DFT results

With r²SCAN+rVV10, we obtain for Bi(0001)/RuB<sub>2</sub>(110) an interfacial work of separation of 1.09 J m⁻², an equilibrium contact angle of 0 degrees and an interfacial distance of 2.33 Å. With r²SCAN with HSE06 band edges, we obtain for 3C-SiC(110) covered by Zr<sub>2</sub>Cu (remark: this method failed its lab check) an n-type SBH of 0.53 eV and a p-type SBH of 1.69 eV.